Computed values

When a neutral S-site vacancy (VS) (site 4 of 4) in hexagonal Mo1 Nb2 S8 Ta1 [No. 187] (48-atom cell, from the pure elements) is calculated with r2SCAN+rVV10, the energy of formation is 3.01 eV.
When a neutral Pd-on-Cu antisite (PdCu) in monoclinic Cu2 Hf1 Pd5 [No. 12] (32-atom cell, from the pure elements) is calculated with optB88-vdW (remark: doubtful: it includes the strain energy of another functional's geometry), the energy of formation is 0.46 eV.
When a neutral N-site vacancy (VN) (next to 3 W and 3 Zr) in hexagonal N4 Nb1 W2 Zr1 [No. 187] (32-atom cell, from the pure elements) is calculated with DFT (PBEsol), the energy of formation is 1.77 eV.
We ran r2SCAN meta-GGA on a neutral P-on-In antisite (site 1 of 2) in InGaP2 [P-4m2] (32-atom cell, from the pure elements) (remark: doubtful: the cell, or its vacuum, may be too small for this result) and found that its energy of formation is 2.47 eV.
When neutral interstitial Ta (Ta(i)) in trigonal Mo1 S1 Se3 Ta1 [No. 156] (48-atom cell, from the pure elements) is calculated with LAK (remark: doubtful: it includes the strain energy of another functional's geometry), the energy of formation is 0.85 eV.
We ran DFT (PBEsol) on a neutral Al-site vacancy (VAl) (site 2 of 3) in monoclinic Al3 As2 In1 P2 [No. 6] (32-atom cell, from the pure elements) and found that its energy of formation is 3.31 eV.
When a neutral S vacancy (site 1 of 6) in CdHgZn4S6 [P3m1] (36-atom cell, from the pure elements) is calculated with DFT (PBEsol), the energy of formation is 0.95 eV.
We ran HSE06 hybrid DFT on neutral interstitial In (In(i)) in cubic In7 Te1 [No. 225] (32-atom cell, Te-rich) (remark: doubtful: it includes the strain energy of another functional's geometry) and found that its energy of formation is 0.88 eV.